{"compound": "TaTiN2", "space_group": "I41/amd", "system": "vacancy-mediated beryllium diffusion, ordered alloy, substitutional on the N site, paired with a N vacancy", "method": "optB86b-vdW on r2SCAN geometries", "remark": "not checked against measurements", "E_b(solute–vacancy), with E_b > 0 for attraction [eV]": 0.55}
{"compound": "Al3Ni2", "space_group": "P-3m1", "system": "vacancy-mediated rhodium diffusion, substitutional on the Al site, paired with V_Al", "method": "PBEsol on r2SCAN geometries", "remark": "not checked against measurements; the host rearranges differently round the pair and the lone vacancy; in the lowest pair an atom of Ni has filled the Al vacancy and left its own site empty", "E_b(solute–vacancy), with E_b > 0 for attraction [eV]": 0.53}
{"compound": "MoP", "space_group": "P-6m2", "system": "vacancy-mediated rhodium diffusion, substitutional on the Mo site, paired with V_Mo", "method": "RPBE on r2SCAN geometries", "remark": "not checked against measurements", "E_b(solute–vacancy), with E_b > 0 for attraction [eV]": 0.24}
{"compound": "NbB2", "space_group": "P6/mmm", "system": "vacancy-mediated molybdenum diffusion, substitutional on the Nb site, paired with V_Nb", "method": "PBEsol on r2SCAN geometries", "remark": "not checked against measurements", "E_b(solute–vacancy), with E_b > 0 for attraction [eV]": 0.07}
{"compound": "NbC", "space_group": "Fm-3m", "system": "vacancy-mediated yttrium diffusion, substitutional on the Nb site, paired with V_Nb", "method": "DFT (r2SCAN)", "remark": "not checked against measurements", "E_b(solute–vacancy), with E_b > 0 for attraction [eV]": -0.04}
{"compound": "WSi2", "space_group": "I4/mmm", "system": "Sc migration by the vacancy mechanism, on W's site, paired with a vacancy of W", "method": "optB86b-vdW on r2SCAN geometries", "remark": "not checked against measurements; may not be converged with the cell's size", "E_b(solute–vacancy), with E_b > 0 for attraction [eV]": 0.12}
{"compound": "NiSi2", "space_group": "Fm-3m", "system": "vacancy-mediated indium diffusion, substitutional on the Si site, paired with V_Si", "method": "optB86b-vdW on r2SCAN geometries", "remark": "not checked against measurements", "E_b(solute–vacancy), with E_b > 0 for attraction [eV]": 0.15}
{"compound": "AlTiN2", "space_group": "I41/amd", "system": "vacancy-mediated cadmium diffusion, ordered alloy, substitutional on the N site, paired with a N vacancy", "method": "PBEsol on r2SCAN geometries", "remark": "not checked against measurements", "E_b(solute–vacancy), with E_b > 0 for attraction [eV]": 1.01}